Computed values

When Bi on Ge's site next to P on Ge's site in diamond-cubic Ge [Fd-3m] (in its lowest form at each charge) is calculated with HSE06, the relaxation volume ΔV_rel of the 0 charge state is 11.1 Å³, the strain derivative of the formation energy in charge state 0 under tensile biaxial strain in the (001) plane is -65 meV/%, the lowest slope of formation energy vs. tensile strain among defect orientations, uniaxial stress along [110], charge 0 is -56 meV/% and the maximum ∂E_form/∂ε over orientations, uniaxial tension along [110] with lateral relaxation, charge state 0 is -8 meV/%.